First-principles data

Calculations on the (As(Ge) + Vac(Ge)) complex in rutile GeO2 (space group P4_2/mnm) (charge -2, spin 1/2, about C1 symmetry, nucleus: Ge with 6 O at 1.74 to 1.97 Å, 1.91 Å from the atom with the most spin) with HSE yield a germanium-73 quadrupole coupling constant (QCC) of 37.1 MHz, a η of 0.22, a Voronoi atomic spin population ρ of -0.008 electrons, a s-orbital spin population in the atom's PAW sphere of -0.004 electrons, a p contribution to the site's PAW-sphere spin magnetisation of -0.008 electrons and a d contribution to the site's PAW-sphere spin magnetisation of -0.001 electrons.